{"compound": "low-density amorphous InGaZnO₄ (5.24 g/cm³)", "system": "O atom (bonded to 2 Ga and 1 Zn; 3.00 Å from the defect) at interstitial H (charge -1; as H on metal; nearest metals Ga at 1.6 Å, Ga at 2.5 Å, In at 2.7 Å, Ga at 3.2 Å and Ga at 3.8 Å)", "method": "LAK on r2SCAN geometries", "remark": "such values missed their lab check; a learned potential made the glass; usually not the lowest form at this charge", "¹⁷O C_Q [MHz]": 4.93}